Calculated properties

r²SCAN gives Ag2LiGaF6 (Fm-3m, no. 225) (on the lattice of K2LiGaF6) a mean distance to the nearest neighbour of 2.099 Å and a mean distance from the Ag site to its 12 nearest neighbours of 2.803 Å.
HSE06 predicts that Cs2KCl3 (P-3m1) (on the lattice of Cs2KBr3) has a mean distance to the nearest neighbour of 3.531 Å and a mean distance from the Cl site to its 6 nearest neighbours of 3.563 Å.
r²SCAN gives TiIrMgAl (F-43m, no. 216) (on the lattice of TiIrZnAl) a mean distance to the nearest neighbour of 2.650 Å and a mean distance from the Mg site to its 8 nearest neighbours of 2.650 Å.
PBEsol gives Fe2Pt (Cmmm, no. 65) (on the lattice of Fe2Co) a mean distance to the nearest neighbour of 2.340 Å and a mean distance from the Pt site to its 8 nearest neighbours of 2.488 Å.
r²SCAN gives stannite Cu2CdGeSe4 (I-42m) (+1.6% uniaxial strain along [100], other dimensions held) a mean distance to the nearest neighbour of 2.451 Å, a shortest distance from Se to its first shell of neighbours of 2.417 Å and a longest distance from Se to its first shell of neighbours of 2.678 Å.
r²SCAN gives Sn3PbSi2 (Imm2, no. 44) (on the lattice of Sn3GeSi2) a mean distance to the nearest neighbour of 2.588 Å and a mean distance from the Pb site to its 4 nearest neighbours of 2.676 Å.
HSE06 gives CsKAsH (P3m1) (on the lattice of CsKPH) a mean distance to the nearest neighbour of 2.474 Å and a mean distance from the As site to its first shell of neighbours of 1.555 Å.
r²SCAN gives TiMoCu2 (Imm2, no. 44) (on the lattice of TiMoAl2) a mean distance to the nearest neighbour of 2.671 Å and a mean distance from the Cu site to its 12 nearest neighbours of 2.817 Å.
r²SCAN predicts that Pb2SnSe2Te (P-3m1, no. 164) (+4.5% biaxial strain in the (10-10) plane, other dimensions held) has a mean distance to the nearest neighbour of 3.135 Å, a shortest distance from Te to its first shell of neighbours of 3.299 Å and a longest distance from Te to its first shell of neighbours of 3.339 Å.
PBEsol gives Pb2ZnSeS2 (C2/c, no. 15) (on the lattice of Pb2SnSeS2) a mean distance to the nearest neighbour of 2.715 Å and a mean distance from the Zn site to its 6 nearest neighbours of 2.813 Å.
r²SCAN gives Zr2PtPd (Cmmm, no. 65) (on the lattice of Ti2PtPd) a mean distance to the nearest neighbour of 2.770 Å and a mean distance from the Zr site to its 12 nearest neighbours of 2.786 Å.
HSE06 predicts that MgGaTlSe2Te2 (C2, no. 5) (+4.5% shear strain between [001] and [010]) has a mean distance to the nearest neighbour of 2.554 Å, a shortest distance from Ga to its first shell of neighbours of 2.431 Å and a longest distance from Ga to its first shell of neighbours of 2.640 Å.